| compound | space group | case | functional | remark | result | observed |
|---|---|---|---|---|---|---|
| Hf2Ta | P-3m1 | 1 GPa | GGA-PBE | - | density of states within about 0.2 eV of the Fermi energy 1.339 states/eV per atom | - |
| SbTaAs2Cl2 | P3m1 | at 8 GPa | GGA-PBE | - | density of states within about 0.2 eV of the Fermi energy 0.509 states/eV per atom | - |
| YLaN2 | P4/mmm | on the lattice of YLuN2 | LAK | - | density of states within about 0.2 eV of the Fermi energy 0.122 states/eV per atom | - |
| Ga2Te2S | - | sheet | GGA-PBEsol | - | density of states within about 0.2 eV of the Fermi energy 0.382 states/eV per atom | - |
| SnIn2Te4 | - | sheet, lattice parameters set to SnSc2Te4 values | GGA-PBEsol | - | density of states within about 0.2 eV of the Fermi energy 0.263 states/eV per atom | - |
| LiGa3 | Pm-3m | - | PBEsol+D3(BJ) | - | density of states within about 0.2 eV of the Fermi energy 0.313 states/eV per atom | - |
| V2MoReS8 | - | sheet, +1.5% uniaxial strain in its plane, at right angles to a shortest lattice vector | r²SCAN | - | density of states within about 0.2 eV of the Fermi energy 0.343 states/eV per atom | - |
| GaAlNAs | P3m1 | +1.2% uniaxial strain along [11-20] | RPBE | - | density of states within about 0.2 eV of the Fermi energy 0.094 states/eV per atom | - |
| ZrZn3 | P6_3/mmc | - | r²SCAN | - | density of states within about 0.2 eV of the Fermi energy 0.392 states/eV per atom | - |
| Bi2Te | P4/nmm | - | LDA | - | density of states within about 0.2 eV of the Fermi energy 0.606 states/eV per atom | - |
| TaWS2Se2 | P3m1 | ε_biax = -3% in the (0001) plane | rSCAN | - | density of states within about 0.2 eV of the Fermi energy 0.422 states/eV per atom | - |
| LaRe3Si2 | P6/mmm | ε_biax = +1% in the (0001) plane | GGA-PBE | doubtful: the k-mesh, or the interpolation on it, may be too coarse | density of states within about 0.2 eV of the Fermi energy 0.779 states/eV per atom | - |
| Ti2VS4Se2 | P3m1 | - | PBE+D3(BJ) | - | density of states within about 0.2 eV of the Fermi energy 0.330 states/eV per atom; spin polarization around the Fermi energy 18.53 %; highest spin magnetic moment among all atomic sites 0.905 μ_B | - |
| LiHg6Cd | P4/mmm | - | AM05 | - | density of states within about 0.2 eV of the Fermi energy 0.276 states/eV per atom | - |
| Ba3N | P6_3/mcm | - | PBE+D3 | - | density of states within about 0.2 eV of the Fermi energy 0.712 states/eV per atom | - |
| TiNbMo2 | C2/m | +4.5% shear strain between [001] and [010] | GGA-PBE | - | density of states within about 0.2 eV of the Fermi energy 1.114 states/eV per atom; ⟨vF⟩ 4.481 10⁵ m/s; total energy per atom referenced to zero strain 7.129 meV per atom; stress in shear 3.077 GPa | - |
| TaMo3N4 | R-3m | - | WC | - | density of states within about 0.2 eV of the Fermi energy 0.660 states/eV per atom | - |
| ordered TiSi0.5Ge1.5 | Cm | lattice parameters set to Sn2SiGe3 values | r²SCAN | - | density of states within about 0.2 eV of the Fermi energy 0.904 states/eV per atom | - |
| CuIn | R-3m | - | PBE+SOC | - | density of states within about 0.2 eV of the Fermi energy 0.371 states/eV per atom; ⟨vF⟩ 11.86 10⁵ m/s | - |
| CoCdB2 | Amm2 | 7.5 GPa | GGA-PBEsol | - | density of states within about 0.2 eV of the Fermi energy 0.507 states/eV per atom; ⟨vF⟩ 3.073 10⁵ m/s | - |
| NiCu2Al | F-43m | - | GGA-PBE | - | density of states within about 0.2 eV of the Fermi energy 0.399 states/eV per atom; ⟨vF⟩ 8.103 10⁵ m/s | - |
| Sr2TiFeO6 | Fm-3m | -1.5% axial strain in the [110] direction | SCAN | doubtful: the run may have ended in a false, metastable or unconverged electronic or spin state | density of states within about 0.2 eV of the Fermi energy 0.302 states/eV per atom; spin polarization around the Fermi energy -100 %; highest spin magnetic moment among all atomic sites 1.611 μ_B | - |
| L10 NiFe | P4/mmm | +1% biaxial strain in the (001) plane | r²SCAN | - | density of states within about 0.2 eV of the Fermi energy 0.596 states/eV per atom; ⟨vF⟩ 5.012 10⁵ m/s; spin polarization around the Fermi energy -51.76 %; highest spin magnetic moment among all atomic sites 2.874 μ_B | unstrained Fe0.5Ni0.5 (alloy, Fm-3m): ordered moment 2.6 μB (for Fe, neutron diffraction and magnetometry) |
| Mo2RhPt | Pmm2 | ε_biax = -1.6% in the (100) plane | GGA-PBEsol | - | density of states within about 0.2 eV of the Fermi energy 0.816 states/eV per atom; total energy per atom referenced to zero strain 8.641 meV per atom; mean in-plane normal stress in the tension-positive convention -5.808 GPa | - |
| MnFeCoNi | Pmmm | lattice parameters set to MnFePtNi values | GGA-PBE | - | density of states within about 0.2 eV of the Fermi energy 1.207 states/eV per atom; spin polarization around the Fermi energy -55.72 %; highest spin magnetic moment among all atomic sites 3.290 μ_B | - |
| CuAu-I-type PtMn | - | - | GGA-PBEsol | not the ground state | density of states within about 0.2 eV of the Fermi energy 0.385 states/eV per atom; ⟨vF⟩ 6.064 10⁵ m/s; spin polarization around the Fermi energy -5.27 %; highest spin magnetic moment among all atomic sites 4.146 μ_B | ordered moment 4.3 μB (for Mn, neutron diffraction) |
| Ti4In2CN | P-3m1 | +1.5% axial strain in the [11-20] direction | GGA-PBEsol | - | density of states within about 0.2 eV of the Fermi energy 0.392 states/eV per atom; total energy per atom referenced to zero strain 2.383 meV per atom; tension-positive uniaxial stress 3.684 GPa | - |
| B2 CoAl | Pm-3m | on the lattice of CoFe | AM05 | - | density of states within about 0.2 eV of the Fermi energy 0.373 states/eV per atom; highest spin magnetic moment among all atomic sites 0.000 μ_B | - |
| InAlAsSb | P3m1 | -1% uniaxial strain along [11-20] | r²SCAN | doubtful | density of states within about 0.2 eV of the Fermi energy 0.012 states/eV per atom | - |
| ordered Zr0.5Ti0.5Se2 | P-4m2 | - | GGA-PBE | doubtful | density of states within about 0.2 eV of the Fermi energy 0.114 states/eV per atom | - |
| Pt3SSe5 | P3m1 | - | GGA-PBEsol | - | density of states within about 0.2 eV of the Fermi energy 0.236 states/eV per atom | - |
| Hf2AlTiC4 | Pmmm | -0.5% axial strain in the [100] direction | GGA-PBE | - | density of states within about 0.2 eV of the Fermi energy 0.324 states/eV per atom | - |